{"compound": "Ca3STe2", "space_group": "P-3m1", "method": "HSE06", "second-order elastic constant C13 [GPa]": 28.95, "second-order elastic constant C33 [GPa]": 76.70, "second-order elastic constant C44 [GPa]": 35.29, "ν_VRH": 0.233, "speed of sound (longitudinal, polycrystalline) [km s⁻¹]": 4.642, "vt (polycrystal) [km s⁻¹]": 2.740}
{"compound": "orthorhombic Fe3Pt2PdNi2", "space_group": "Pmmm, no. 47", "method": "r2SCAN", "remark": "doubtful: it includes the strain energy of another functional's geometry", "formation energy [eV/atom]": -0.2}